crystal, symmetry, case, theory, result, experiment
Al1 Ga1 O4 Si1, "Pna21, No. 33", -, r2SCAN, density 3.11 g/cm³; cohesive energy per atom 5.82 eV atom⁻¹, -
As5 Sn2, "C2/m, No. 12", -, r2SCAN, density 5.29 g/cm³; cohesive energy per atom 2.98 eV atom⁻¹, -
WMo(BO3)2, R-3, -, r2SCAN+U, density 6.48 g/cm³; E_compound − E_competing phases 15 meV/atom, -
LaAgTi2O6, R32, -, r2SCAN, density 6.25 g/cm³; E_compound − E_competing phases 47 meV/atom; cohesive energy per atom 6.29 eV atom⁻¹, -
Zr5NbN6, C2/m, no spin, r2SCAN, density 7.40 g/cm³; cohesive energy per atom 7.09 eV atom⁻¹; electronic density of states at the Fermi level N(EF) 0.34 per eV per atom, -
Cu3 I1 In7 Te12 Tl1, "R3, No. 146", -, r2SCAN+rVV10, density 5.88 g/cm³; E_compound − E_competing phases 46 meV/atom; cohesive energy per atom 3.06 eV atom⁻¹, -
Cl3 S3 Ti1 Zr2, "P21/m, No. 11", -, r2SCAN+rVV10, density 3.55 g/cm³; E_compound − E_competing phases 92 meV/atom; cohesive energy per atom 5.20 eV atom⁻¹, -
Al3 Be1 F13 Li1 N1 O2, "R3m, No. 160", -, r2SCAN+rVV10, density 1.89 g/cm³; E_compound − E_competing phases 63 meV/atom; cohesive energy per atom 4.93 eV atom⁻¹, -
BaSrMg4N4, P-3m1, -, r2SCAN, density 4.18 g/cm³; E_compound − E_competing phases 41 meV/atom; cohesive energy per atom 3.79 eV atom⁻¹, -
Ba4PdSb2, I-42d, -, r2SCAN, density 5.40 g/cm³; E_compound − E_competing phases 42 meV/atom; cohesive energy per atom 3.54 eV atom⁻¹, -
Sr3TiSb, P4/nmm, -, r2SCAN, density 3.56 g/cm³; cohesive energy per atom 2.96 eV atom⁻¹, -
CuMg2AlSe4, I-42m, -, r2SCAN, density 3.95 g/cm³; E_compound − E_competing phases 18 meV/atom; cohesive energy per atom 3.72 eV atom⁻¹, -
wurtzite BAs, P63mc, -, r2SCAN, density 5.20 g/cm³; E_compound − E_competing phases 33 meV/atom; cohesive energy per atom 4.60 eV atom⁻¹, "BAs (zincblende, F-43m): density 5.22 g/cm³ (300 K)"
Na7LuSeS, R-3m, -, r2SCAN, density 2.24 g/cm³; E_compound − E_competing phases 21 meV/atom; cohesive energy per atom 2.52 eV atom⁻¹; electronic density of states at the Fermi level N(EF) 0.33 per eV per atom, -
B1 K1 Mg1 O3, "P213, No. 198", -, r2SCAN+rVV10, density 2.60 g/cm³; E_compound − E_competing phases 7 meV/atom; cohesive energy per atom 5.60 eV atom⁻¹, "density 2.543 g/cm³ (powder, X-ray density, X-ray diffraction)"
Ga1 Ge3 Na1, "Pnma, No. 62", -, rev-vdW-DF2, density 4.76 g/cm³; E_compound − E_competing phases 26 meV/atom; electronic density of states at the Fermi level N(EF) 0.04 per eV per atom, -
As4 In2 Mg1 Sn1, "I-42m, No. 121", -, r2SCAN+rVV10, density 5.03 g/cm³; E_compound − E_competing phases 0 meV/atom; cohesive energy per atom 3.23 eV atom⁻¹, -
K1 Sb1 Te2, "R-3m, No. 166", -, r2SCAN+rVV10, density 4.93 g/cm³; E_compound − E_competing phases -12 meV/atom; cohesive energy per atom 2.79 eV atom⁻¹, -
TiIrBe2, Fm-3m, -, r2SCAN, density 9.47 g/cm³; cohesive energy per atom 5.45 eV atom⁻¹; electronic density of states at the Fermi level N(EF) 0.304 per eV per atom, -
Li2BaGeSe4, I-42m, -, r2SCAN+rVV10, density 4.41 g/cm³; E_compound − E_competing phases -27 meV/atom; cohesive energy per atom 3.88 eV atom⁻¹, "density 4.431 g/cm³ (tetragonal, calculated from X-ray cell)"
In5 Li5 Ni3 O15 Zn2, "Cm, No. 8", -, r2SCAN, density 5.98 g/cm³; E_compound − E_competing phases 52 meV/atom; cohesive energy per atom 4.35 eV atom⁻¹, -
MnFe3Ni4, I4/mmm, -, r2SCAN, density 8.28 g/cm³; E_compound − E_competing phases 46 meV/atom; cohesive energy per atom 4.57 eV atom⁻¹; electronic density of states at the Fermi level N(EF) 0.64 per eV per atom, -
As2 Be2 Li1 Na1, "P4/nmm, No. 129", -, r2SCAN, density 3.46 g/cm³; E_compound − E_competing phases 18 meV/atom; cohesive energy per atom 3.20 eV atom⁻¹, -
Be1 Ga2 Pt2, "P-3m1, No. 164", -, PBEsol, density 12.15 g/cm³; E_compound − E_competing phases 65 meV/atom; electronic density of states at the Fermi level N(EF) 0.27 per eV per atom, -
NiPd3O6, Pbam, -, r2SCAN+U, density 7.23 g/cm³; E_compound − E_competing phases -24 meV/atom, -
In4 Li1 P3 S1 Te1, "R3m, No. 160", -, r2SCAN+rVV10, density 4.57 g/cm³; E_compound − E_competing phases 53 meV/atom; cohesive energy per atom 3.38 eV atom⁻¹, -
sodium cuprate(III), "C2/m, No. 12", -, r2SCAN+U, density 4.34 g/cm³; E_compound − E_competing phases -62 meV/atom, -
Cu1 Lu1 O3, "Pbcm, No. 57", -, r2SCAN+U, density 8.23 g/cm³; E_compound − E_competing phases 50 meV/atom, -
Ag1 Au1 O8 Pd2 Zn4, "Pmmm, No. 47", -, HSE06, density 7.34 g/cm³; E_compound − E_competing phases 41 meV/atom, -
B12 Sc5 Ta2, "R-3m, No. 166", -, r2SCAN, density 6.02 g/cm³; E_compound − E_competing phases 38 meV/atom; cohesive energy per atom 6.68 eV atom⁻¹; electronic density of states at the Fermi level N(EF) 0.27 per eV per atom, -
Al16 As15 Si1, "I-43m, No. 217", -, r2SCAN, density 3.58 g/cm³; E_compound − E_competing phases 41 meV/atom; cohesive energy per atom 3.83 eV atom⁻¹; electronic density of states at the Fermi level N(EF) 0.20 per eV per atom, -
S4 Sn1 Zn2, "I-4, No. 82", -, r2SCAN, density 4.00 g/cm³; cohesive energy per atom 3.30 eV atom⁻¹, -